First-principles data

| Formula | System | Functional | Remark | Result |
|---|---|---|---|---|
| hydroxylated α-cristobalite SiO$_{2}$(101) (single silanols, 4.9 OH/nm²) | reaction O-AlCl2* + N2H4 → O-AlCl(NHNH2)* + HCl (co-reactant's ligand exchange; following O-H* + AlCl3 → O-AlCl2* + HCl; the grafted Al is bonded to one O and one OH of the surface), 1.63 nm² surface cell | r2SCAN+rVV10 | the saddle covers only part of the step; charges from the smooth valence density | q$_{Bader}$(reacting Al) at the TS 2.45 e; q$_{Bader}$(reacting Cl) at the TS -0.72 e; q$_{Bader}$(reacting N) at the TS -1.09 e; q$_{Bader}$(reacting H) at the TS 0.48 e |
| NH$_{2}$- and H-covered AlN(10$\bar{1}$0), each outermost Al bearing one NH$_{2}$ and each outermost N one H | reaction N-AlMe2* + NH2 → N-AlMe(NH2)* + Me (ligand's substitution by a radical; following N-H* + AlMe3 → N-AlMe2* + CH4; the grafted Al is bonded to one N and one NH2 of the surface), surface cell area 0.93 nm² | r2SCAN+rVV10 | - | net Bader charge of the reacting Al atom at the saddle point 2.45 e; net Bader charge of the reacting C atom at the saddle point -0.20 e; net Bader charge of the reacting N atom at the saddle point -1.33 e |